crystal	space group	system	method	remark	formation energy [eV]
orthorhombic hafnium tantalum niobium oxide (Hf₂TaNbO₈)	#35	neutral missing O atom (v_O) (site 3 of 4), relative to the pure elements, supercell of 24 atoms	HSE06	doubtful: it includes the strain energy of another functional's geometry	5.57
rhombohedral AtLaS	#166	neutral native La interstitial (Laᵢ), relative to the pure elements, supercell of 24 atoms	r2SCAN+rVV10	doubtful: it includes the strain energy of another functional's geometry	1.01
trigonal CNTi₂	#156	neutral missing N atom (v_N) (site 3 of 3), relative to the pure elements, supercell of 48 atoms	HSE06	doubtful: it includes the strain energy of another functional's geometry	2.67
triclinic GeSi₉Sn₂	#1	neutral Ge-on-Si antisite (Ge_Si) (site 6 of 9), relative to the pure elements, supercell of 24 atoms	r2SCAN-L	doubtful: it includes the strain energy of another functional's geometry	-0.01
monoclinic ordered MoP₀.₇₅As₁.₂₅	#8	neutral P-on-Mo antisite (P_Mo) (next to 5 As and 3 P), relative to the pure elements, supercell of 36 atoms	HSE06	doubtful: it includes the strain energy of another functional's geometry	3.10
Y6SbTe3S2	C2/m	neutral Te vacancy (site 1 of 2), 36-atom cell, from the pure elements	LDA	doubtful: it includes the strain energy of another functional's geometry	4.09
tetragonal ordered SrGa₀.₅Al₃.₅	#115	neutral Al-on-Ga antisite (Al_Ga), relative to the pure elements, supercell of 40 atoms	PET-OMat-S (machine-learned potential)	-	0.19
tetragonal TaW₅Mo₄ intermetallic	#123	neutral Mo-on-W antisite (Mo_W) (site 3 of 3), relative to the pure elements, supercell of 40 atoms	MACE-MPA-0 (machine-learned potential)	-	0.02